DFT results

According to DD-RSH-CAM, selenium incorporated on the boron sublattice in BCuS2 [I-42d, tetragonal] (1/10 substitution) has a computed energy of the lowest unoccupied state relative to the highest occupied state of 0.945 eV, a M_tot per cell of 1 μ_B and a largest on-site spin moment of 0.229 μ_B.
According to PBEsol, neutral hydrogen at an interstitial site in Cl2IK [R-3m, rhombohedral] (28-site supercell) has a computed energy of the lowest unoccupied state relative to the highest occupied state of 0.540 eV.
At the evGW0@r2SCAN level, Ni substituting for Ga in Ga2SiO5 [Cmcm] (25% Ni) shows a computed energy of the lowest unoccupied state relative to the highest occupied state of 2.111 eV.
According to HSE06, Hg substituting for Li in LiLuC2O6 [R-3] (1 in 4) has a computed energy of the lowest unoccupied state relative to the highest occupied state of 1.389 eV, a M_tot per cell of 1 μ_B and a largest on-site spin moment of 0.369 μ_B.
According to WC, beryllium incorporated on the aluminum sublattice in Al2Ru [I4/mmm, tetragonal] (1/18 substitution) has a computed energy of the lowest unoccupied state relative to the highest occupied state of 0.000 eV.
According to RS-DDH, aluminum incorporated on the niobium sublattice in layered LiNbO2 (1/8 substitution) has a computed energy of the lowest unoccupied state relative to the highest occupied state of 0.614 eV.
At the PBEsol level, a neutral O vacancy (site 1 of 4) in MnVP2O8F2 [P-1] (28-atom cell) shows a computed energy of the lowest unoccupied state relative to the highest occupied state of 0.086 eV.
At the r2SCAN+rVV10 level, cobalt incorporated on the nickel sublattice in NiSc2 [Fd-3m, cubic] (1/8 substitution) shows a computed energy of the lowest unoccupied state relative to the highest occupied state of 0.000 eV.
According to vdW-DF3-opt1, germanium incorporated on the indium sublattice (site 2 of 3) in Al2As6GaIn3 [Cm, monoclinic] (1/9 substitution) has a computed energy of the lowest unoccupied state relative to the highest occupied state of 0.000 eV.
At the PBEsol level, a neutral vacant nitrogen site (site 2 of 2) in Al4N3P [Cmc21, orthorhombic] (48-site supercell) shows a computed energy of the lowest unoccupied state relative to the highest occupied state of 0.396 eV.
According to r2SCAN+rVV10, a neutral O vacancy in CoGaB2O6 [R-3] (40-atom cell) has a computed energy of the lowest unoccupied state relative to the highest occupied state of 0.020 eV.
According to PBEsol+D3(BJ), aluminum incorporated on the silicon sublattice in BaO8Si2Te [C2/m, monoclinic] (1/6 substitution) has a computed energy of the lowest unoccupied state relative to the highest occupied state of 0.255 eV.
According to rVV10, As substituting for S (site 4 of 4) in Hf3ZrS8 [C2/m] (6.25% As) has a computed energy of the lowest unoccupied state relative to the highest occupied state of 0.000 eV.
At the HSE06 level, a neutral Sb-on-Al antisite (next to 3 As and 1 Sb) in Ga5Al2As4Sb3 [P1] (42-atom cell) shows a computed energy of the lowest unoccupied state relative to the highest occupied state of 0.000 eV, a M_tot per cell of 0.000 μ_B and a largest on-site spin moment of 0.000 μ_B.
According to HSE06, antimony incorporated on the tellurium sublattice in Ge7S2Se4Te [R3m, rhombohedral] (1/4 substitution) has a computed energy of the lowest unoccupied state relative to the highest occupied state of 0.000 eV.
At the HSE06 level, In3N2P [P1] shows a computed energy of the lowest unoccupied state relative to the highest occupied state of 0.039 eV.
According to DD-r2SCANH, nitrogen incorporated on the oxygen sublattice (site 2 of 2) in Gd3O6Y [R-3, rhombohedral] (doped with 4.17% nitrogen) has a computed energy of the lowest unoccupied state relative to the highest occupied state of 3.453 eV, a M_tot per cell of 85 μ_B and a largest on-site spin moment of 6.971 μ_B.
At the LDA level, boron incorporated on the silicon sublattice (site 2 of 2) in Ge2SiSn [P-4m2, tetragonal] (1/6 substitution) shows a computed energy of the lowest unoccupied state relative to the highest occupied state of 0.000 eV.
According to HISS+SOC, In2NP [Pmm2] has a computed energy of the lowest unoccupied state relative to the highest occupied state of 0.189 eV.
At the vdW-DF2 level, aluminum incorporated on the selenium sublattice in beta-InSe [P63/mmc, hexagonal] (1/16 substitution) (remark: doubtful: the moment doesn't fit the electron count, so bands are partly filled on this k-mesh) shows a computed energy of the lowest unoccupied state relative to the highest occupied state of 0.000 eV.
At the HSE06 level, Sn3GeSi [Cm] shows a computed energy of the lowest unoccupied state relative to the highest occupied state of 0.055 eV.
At the PBEsol level, P substituting for As (site 1 of 2) in Zn2Sn2NAs3 [C2] (1 in 12) shows a computed energy of the lowest unoccupied state relative to the highest occupied state of 0.000 eV.
According to DSH, neutral hydrogen at an interstitial site in AsFO [P21, monoclinic] (36-site supercell) has a computed energy of the lowest unoccupied state relative to the highest occupied state of 4.278 eV, a M_tot per cell of 1 μ_B and a largest on-site spin moment of 0.232 μ_B.
At the HSE06 level, GeS4SeSn4 [Cm, monoclinic] (remark: doubtful: the k-points may have missed a band edge, or a crossing of bands) shows a computed energy of the lowest unoccupied state relative to the highest occupied state of 0.141 eV.
According to TASK, aluminum incorporated on the zinc sublattice (site 2 of 3) in Mg2O7Zn5 [R-3m, rhombohedral] (doped with 20% aluminum) has a computed energy of the lowest unoccupied state relative to the highest occupied state of 0.000 eV.
According to vdW-DF, BaSrMg2Bi4 [I4mm] has a computed energy of the lowest unoccupied state relative to the highest occupied state of 0.000 eV.
According to PBEsol, Sn substituting for Sb (site 2 of 7) in Ga6Al2AsSb7 [Cm] (14.3% Sn) has a computed energy of the lowest unoccupied state relative to the highest occupied state of 0.000 eV.
According to BLYP, chalcopyrite As2CdSn has a computed energy of the lowest unoccupied state relative to the highest occupied state of 0.048 eV.
According to MS1, a neutral vacant chlorine site in Ca2ClN [P63/mmc, hexagonal] (32-site supercell) has a computed energy of the lowest unoccupied state relative to the highest occupied state of 0.792 eV.
At the LDA level, Sb substituting for Ge in Ge2As2Te5 [P-3m1] (25% Sb) shows a computed energy of the lowest unoccupied state relative to the highest occupied state of 0.000 eV.
At the HSE06 level, tin incorporated on the indium sublattice (site 2 of 3) in GaIn5Sb6 [P1, triclinic] (1/15 substitution) shows a computed energy of the lowest unoccupied state relative to the highest occupied state of 0.000 eV.
At the PBEsol level, ruthenium incorporated on the aluminum sublattice in delafossite AlCuO2 [R-3m, rhombohedral] (1/7 substitution) shows a computed energy of the lowest unoccupied state relative to the highest occupied state of 0.000 eV.